Compound, Space group, System, Method, Lowest Γ-point phonon frequency excluding acoustic modes (imaginary reported as negative) [cm⁻¹]
C9H9ClO3, No. 4, external pressure of 1.5 GPa, rVV10, 36.82
ScNb2In3, Cmmm, -, PET-MAD-S 1.6 (machine-learned potential), 111.7
SrAg2Te2, I4/mmm, -, rev-vdW-DF2, 49.08
ruthenium vanadium molybdenum nitride RuVMo2N2, No. 38, -, MACE-MPA-0 (machine-learned potential), -121.4